Calculated properties

the rubidium silver plutonium bromide RbAgPuBr6 (P-31c, trigonal) was studied in r2SCAN+rVV10, where its net spin moment equals 0.00 Bohr magnetons per atom.
the barium palladium arsenide Ba8PdAs2 (C2/m, monoclinic) was studied in r²SCAN, where its net spin moment equals 0.13 Bohr magnetons per atom.
Within r²SCAN, intermetallic Ba6PtZn (P-31c, trigonal) is found to have a net spin moment of 0.02 Bohr magnetons per atom.
Within r²SCAN, intermetallic Ca2RuAl3 (R-3m, rhombohedral) is found to have a net spin moment of 0.08 Bohr magnetons per atom.
NiCr3P6Te2O24 (P1) was studied in r2SCAN+U, where its net spin moment equals 0.06 Bohr magnetons per atom.
Within r2SCAN+U+rVV10, RbSrCo2Br8 (P-1) is found to have a net spin moment of 0.00 Bohr magnetons per atom.
intermetallic Ni5Pt7 (Cmmm, orthorhombic) was studied in r²SCAN, where its net spin moment equals 0.59 Bohr magnetons per atom.
intermetallic Ti12AgIn3 (P4/mmm, tetragonal) was studied in r²SCAN, where its net spin moment equals 1.08 Bohr magnetons per atom.
the cesium iron oxide Cs5FeO4 (P21/c, monoclinic) was studied in r2SCAN+U+rVV10, where its net spin moment equals 0.25 Bohr magnetons per atom.
NiSO3·6H2O (R3, rhombohedral) was studied in r2SCAN+U+rVV10, where its net spin moment equals 0.09 Bohr magnetons per atom.
Within r²SCAN, the titanium aluminum germanide Ti6AlGe3 (Cmcm, orthorhombic) is found to have a net spin moment of 0.00 Bohr magnetons per atom.
Within r²SCAN, As2CeLaO2Os2 (P4mm, tetragonal) is found to have a net spin moment of 0.00 Bohr magnetons per atom.
Within r²SCAN, the nickel sulfide Ni3S2 (P-421m, tetragonal) is found to have a net spin moment of 0.06 Bohr magnetons per atom.
Within r²SCAN, the manganese nickel ruthenium silicide MnNiRuSi (F-43m, cubic) is found to have a net spin moment of 1.24 Bohr magnetons per atom.
Within r²SCAN, the scandium magnesium antimonide ScMg2Sb (P4/mmm, tetragonal) is found to have a net spin moment of 0.00 Bohr magnetons per atom.
Within r²SCAN, the copper zinc tin oxide CuZnSnO4 (Imma, orthorhombic) is found to have a net spin moment of 0.00 Bohr magnetons per atom.
the potassium actinium plutonium sulfide K3Ac2PuS6 (C2/m, monoclinic) was studied in r2SCAN+rVV10, where its net spin moment equals 0.42 Bohr magnetons per atom.
the yttrium magnesium chromium oxide Y2MgCrO6 (P-1, triclinic) was studied in r2SCAN+U, where its net spin moment equals 0.00 Bohr magnetons per atom.
Within r²SCAN, intermetallic TiCoNi (P-3m1, trigonal) is found to have a net spin moment of 0.38 Bohr magnetons per atom.
Within r²SCAN, intermetallic Y6FePd2 (P21/c, monoclinic) is found to have a net spin moment of 0.00 Bohr magnetons per atom.
Within r²SCAN, intermetallic La3Ag2In (P4/mmm, tetragonal) is found to have a net spin moment of 0.00 Bohr magnetons per atom.
Within r²SCAN, As2GdMn2O2Pu (P4mm, tetragonal) is found to have a net spin moment of 0.25 Bohr magnetons per atom.
HfCrZn11 (C2/m) was studied in r²SCAN, where its net spin moment equals 0.00 Bohr magnetons per atom.
the magnesium zinc vanadium oxide Mg30ZnVO32 (P4/mmm, tetragonal) was studied in r2SCAN+U, where its net spin moment equals 0.05 Bohr magnetons per atom.